Simulation summary

Task: estimate the PBE0-D3(BJ)/SMD//B3LYP-D4 result for In-P bond breaking by HF(aq) in InP modeled as an In(OH)2(H2O)-PH2 cluster (4 further explicit waters, etchant at 1 mol/L, a path on which the metal first binds the new group) (remark: this method missed its lab check; includes the metal's uptake of water; the metal may hold too few waters).
Answer: reactant-complex free energy at 25 °C, referenced to the free reactants -23.4 kJ/mol, Gibbs free energy of the first transition state (H transfer) relative to the separated reactants at 25 °C 38.1 kJ/mol, ΔG_INT1 vs. separate reactants (bond unbroken, no new ligand other than H2O on the metal, 25 °C) 15.0 kJ/mol, Gibbs free energy of TS2 (In–F bond formation) relative to the separated reactants at 25 °C 40.3 kJ/mol, Gibbs energy of the 2nd intermediate with respect to the infinitely separated reactants at 25 °C (bond retained, new group other than water coordinated to the metal) 5.7 kJ/mol and relative Gibbs energy of TS3 (In-P scission, 25 °C, separated reactants = 0) 15.1 kJ/mol

Task: estimate the transition-state theory on r2SCAN+rVV10 result for a single Pd adatom at an A step (with a square microfacet) of Cu(111) (remark: this method missed its lab check on barriers).
Answer: per-path rate constant for hopping along the foot of the step at 25 °C 970000 s⁻¹, per-path rate constant for hopping along the foot of the step at 100 °C 2e+07 s⁻¹, per-path rate constant for hopping along the foot of the step at 250 °C 6.1e+08 s⁻¹ and per-path rate constant for hopping along the foot of the step at 400 °C 4.1e+09 s⁻¹

Q: What does r²SCAN give for an O atom (neighbours Zn at 1.96 Å (which has 4 O), Zn at 2.01 Å (4 O), Zn at 2.12 Å (5 O), In at 2.13 Å (5 O)) in a-InZnO (In:Zn = 1:3) (defect-free, quenched sample 7) (remark: not checked against measurements; a learned potential made the glass)?
A: The initial-state chemical shift of the O 1s binding energy from its mean in the defect-free film is 0.48 eV.

Q: What does r²SCAN give for an isolated 3.14 nm thick (001) slab of iridium monosilicide (Pnma, #62) (40 atomic layers, both faces Si-terminated and cut 0.89 Å above the next Ir layer, 300 K, current along [100]) (remark: not checked against measurements)?
A: The width-normalised Sharvin conductance G_Sh/W is 5.67 G₀/nm, the specific ballistic conductance G_b/A is 0.140 ×10¹⁵ S/m², the ballistic conductance per unit area normalised by its bulk value is 0.744 and the ratio of electrical conductivity to that of the bulk for a common constant relaxation time is 0.462.

Q: What does HSE06 ΔSCF on r2SCAN geometries give for the nearest metal to an H on metal at an O vacancy holding one H (charge -1; with two electrons trapped on metals) in low-density amorphous InGaZnO4 (4.75 g/cm³) (remark: not checked against measurements; a learned potential made the glass; most sites may ionize in a larger cell; some sites include a lasting rearrangement of the glass; most sites are probably less stable than at charge +1)?
A: The Ga 2p XPS BE shift variability between sites where the probed atom is Ga (1 SD, n = 17) is 0.29 eV.

Task: estimate the RPBE//r2SCAN+rVV10 result for the etch step (*Ge)SiH3 + *Ge-H → *Ge + *Ge + SiH4(g) (SiH4 leaving, with a neighbour's H; once the site has reacted with 2 H2) on H-terminated Si0.5Ge0.5(100)-(2×1) with one H per dimer atom (at the Si that starts bonded to H at 1.48, H at 1.48, H at 1.49 and Ge at 2.39 Å, whose 2.39 Å bond breaks, 1.22 nm² cell) (remark: not checked against measurements; may include the relief of strain in an etched pit; one random arrangement of the alloy).
Answer: reaction energy, products adsorbed (before desorption) 0.24 eV

Task: estimate the HISS result for a Si vacancy near the SiO2/Si0.75Ge0.25(001) interface (Si0.75Ge0.25 strained to Si) (3.5 Å into the Si0.75Ge0.25 from interface 1, at a site bonded to 1 Ge + 3 Si) (remark: one site in one model; shallow levels aren't counted; a nearby site is lower; a lower state of another sort isn't counted; includes a wider rearrangement of the stack).
Answer: charge state with minimum formation energy at the Si0.75Ge0.25 VBM 0.00 e and q(E_F = E_CBM), Si0.75Ge0.25 -2 e

Q: What does rev-vdW-DF2//r2SCAN+rVV10 give for the reaction O-H* + AlMeCl2 → O-AlCl2* + CH4 (first ligand exchange) on hydroxylated α-Al2O3(0001), with 15.3 bridging OH per nm² (1.37 nm² cell) (remark: r2SCAN+rVV10 missed its lab check on barriers)?
A: The intrinsic activation energy (adsorbed state to transition state) is 0.79 eV, the TS energy relative to isolated reactants is -1.47 eV and the back-reaction barrier from the surface-bound products is 1.66 eV.

Q: What does r²SCAN give for InP (F-43m) (under a constant hydrostatic pressure of 4 GPa, in tension along [100], other stresses relaxed, stress and strain counted from the hydrostatic state) (remark: past the first instability in r2SCAN)?
A: The transverse strain along [010] at 25% tensile strain is -6.9 %.

Task: estimate the r²SCAN result for an O atom (bonded to 3 Ga; 3.29 Å from the defect) at an O vacancy (charge 0; the missing O was bonded to 3 Ga; nearest metals Ga at 1.6 Å, Ga at 1.7 Å, Ga at 1.8 Å, Ga at 3.2 Å and Ga at 3.4 Å) in glassy Ga2O3 (remark: not checked against measurements; a learned potential made the glass; with the core hole its sign may differ).
Answer: initial-state chemical shift of the O 1s binding energy from its mean in the defect-free film 0.11 eV and defect-induced initial-state shift in the O 1s binding energy of the same atom -0.23 eV

Task: estimate the r2SCAN ΔSCF on r2SCAN+rVV10 geometries result for a surface Al atom (bonded to 9 Al, and to Cl of the adsorbate; 0.2 Å above the adsorbate-free surface's top heavy atom) beside reacted SiHCl3 (split into Cl2HSi (on Al) and Cl (on Al)) on Al(111) (clean surface) (coverage 0.91 per nm²) (remark: its lab check passed, but had no case like this; other products may be lower).
Answer: Al 2p3/2 core-level binding energy relative to E_F (calibrated against one experimental peak) 72.97 eV, Al 2p3/2 relative binding energy (substrate line set to zero) 0.32 eV, initial-state term of ΔE_B(Al 2p3/2) relative to the substrate line 0.40 eV and final-state contribution to the Al 2p3/2 core-level shift relative to the substrate peak -0.08 eV

Q: What does RPBE//r2SCAN+rVV10 give for the reaction H2 → H* + H* (dissociative adsorption) on adsorbate-free α-quartz SiO2(0001) slab capped by siloxane linkages (1.44 nm² cell) (remark: r2SCAN+rVV10 missed its lab check on barriers; another bond may react more easily; may be largely strain)?
A: The intrinsic activation energy (adsorbed state to transition state) is 3.40 eV, the TS energy relative to isolated reactants is 3.41 eV and the reverse barrier height is 0.80 eV.

Task: estimate the rev-vdW-DF2 result for an isolated Pt adatom on the bare RuAl(110) surface (remark: the same calculation in r2SCAN+rVV10 missed its lab check on barriers).
Answer: E_d (hopping, easiest direction) 0.534 eV

Task: estimate the PBE0-D3(BJ)/SMD//B3LYP-D4 result for Si–Ge bond cleavage in Si(OH)F2-GeH3 (a cluster model of SiGe) by HF2⁻ in aqueous solution (3 further explicit waters, etchant at 1 mol/L, associative path) (remark: this method missed its lab check).
Answer: ΔG(I4) relative to reactants at infinite separation, bond broken, new group on the center, 25 °C 6.6 kJ/mol and Gibbs free energy change from the separated reactants to the product complex at 25 °C -100.1 kJ/mol

Task: estimate the r²SCAN result for an O atom (bonded to 2 Ga; to 3 Ga without the defect; 1.83 Å from the defect) at interstitial H (charge +1; as a hydroxyl; nearest metals Ga at 2.4 Å, Ga at 2.5 Å, Ga at 2.7 Å, Ga at 3.1 Å and Ga at 3.4 Å) in a-GaZnO (Ga:Zn = 5:1) (remark: such values missed their lab check; a learned potential made the glass; includes a lasting rearrangement of the glass; the sign means little, as η is near 1).
Answer: oxygen-17 quadrupolar coupling C_Q -5.16 MHz and asymmetry parameter η of the electric field gradient tensor 0.91

Q: What does r2SCAN+rVV10//rev-vdW-DF2 give for the reaction RhF6* → RhF5* + F* on Si-terminated MnP-type RhSi(011) (axes b < a < c) precovered with 12.6 H per nm² (1.58 nm² cell) (remark: the same calculation in rev-vdW-DF2 missed its lab check on clean surfaces' barriers; any barrier to entering the layer is left out)?
A: The transition-state energy referenced to the vapor-phase reactant is -5.64 eV.

Task: estimate the PBEsol on r2SCAN geometries result for the recoil ejection of Ga(NH2) from the surface of GaN(10-10) with NH2 on all top-layer Ga sites and H on all top-layer N sites, one per site (kick along the outward normal to the group Ga(NH2) as a whole, which has 3 Ga-N bonds to the surface and whose Ga lies 2.47 Å below the highest atom, 0.99 nm² cell at 0 K) (remark: not checked against measurements).
Answer: single-point removal energy of neutral Ga(NH2) with no geometry optimization 7.49 eV

Q: What does transition-state theory on rev-vdW-DF2//r2SCAN+rVV10 give for the reaction H(g) + CH3* → CH4(g) (abstraction by a radical) at a surface C atom on otherwise H-terminated diamond (111) surface (a neighbouring C bears H, 0.88 nm² cell) (remark: r2SCAN+rVV10 missed its lab check on barriers)?
A: The log₁₀ of the rate of crossing the barrier from the gas, per free site, in s⁻¹, at p = 1 Torr and T = 700 °C is 0.7, the log₁₀ of the rate of crossing the barrier from the gas, per free site, in s⁻¹, at p = 1 Torr and T = 900 °C is 1.6 and the log₁₀ of the rate of crossing the barrier from the gas, per free site, in s⁻¹, at p = 1 Torr and T = 1100 °C is 2.2.

Task: estimate the r2SCAN-D4//rev-vdW-DF2 result for the sublimation In2(C2H6NO)2(Et)4(s) → In2(C2H6NO)2(Et)4(g) (C2H6NO has SMILES NCC[O-]) (molecular crystal, space group P21/c, 2 formula units per primitive cell, hypothetical packing copied from the Al analogue) (remark: the same calculation in rev-vdW-DF2 missed its lab check on differences between like compounds).
Answer: magnitude of the static lattice energy (vibrations neglected) 119.8 kJ/mol, molar enthalpy of sublimation at T = 298 K 116.2 kJ/mol and dispersion component (D4) of the static energy of sublimation 70.3 kJ/mol

Q: What does PBE0-D3(BJ)//ωB97X-D3(BJ) give for the gas-phase dissociative ionization e⁻ + AsMe2(NHtBu) → AsMe2 + NHtBu⁺ (rearranged) + 2 e⁻ (remark: not checked against measurements)?
A: The reaction threshold energy from thermochemistry at 0 K is 7.55 eV.

Task: estimate the BEEF-vdW on rev-vdW-DF2 geometries result for an ordered monolayer of the alcohol C12H26O (R-OH → RO* + H*, R = dodecyl, H* on a surface anion) on bare tetragonal SrTiO3(001), SrO-ended (remark: this kind of calculation missed its lab check).
Answer: grafting density that minimizes the energy per molecule (candidates 3.3 and 4.95) 3.30 molecules/nm²

Task: estimate the ωB97M-V/SMD//B3LYP-D4 result for the aqueous cleavage of the In-P bond of In(OH)2(H2O)-PH2 (a cluster model of InP) by acid hydrolysis with H3O⁺ (6 further explicit waters, etchant at 1 mol/L, hydrolysis) (remark: this method missed its lab check; no saddle was found, so a constrained structure stands in for it; includes the metal's uptake of water; the metal may hold too few waters).
Answer: Gibbs energy of the In–P cleavage transition state (TS2) at 25 °C measured from the reactants at infinite separation -15.9 kJ/mol

Q: What does HISS give for near-interfacial nitrogen vacancy in the Al2O3/Al0.25Ga0.75N(0001) system (6.1 Å into the Al0.25Ga0.75N from interface 2, the N face, (000-1), of Al0.25Ga0.75N against Al2O3, at a site bonded to 1 Al + 3 Ga, Fermi level at the VBM of Al0.25Ga0.75N, against N2 molecules) (remark: one site in one model; not checked against measurements)?
A: The E_form(q = +3) is -0.97 eV, the E_form(q = +2) is 0.26 eV, the E_form(q = +1) is 1.30 eV and the E_form(q = -1) is 9.11 eV.

Task: estimate the HSE06 result for a Ta–H defect pair (Ta_Zr–H_i) in monoclinic zirconium(IV) oxide (P2_1/c, #14) (in its lowest form at each charge) (remark: the pair may not be bound; not checked against measurements).
Answer: (+2/0) charge transition level above the VBM at -1.5% hydrostatic volume change 3.751 eV, (+2/0) charge transition level above the VBM at +1.5% hydrostatic volume change 3.756 eV, defect level E(+2/0) − E_v, (001) biaxial strain of -2% 3.881 eV, defect level E(+2/0) − E_v, (001) biaxial strain of +2% 3.684 eV, thermodynamic transition level ε(+2/0) relative to the valence band maximum, uniaxial stress along [100] giving -1% strain 3.778 eV and thermodynamic transition level ε(+2/0) relative to the valence band maximum, uniaxial stress along [100] giving +1% strain 3.710 eV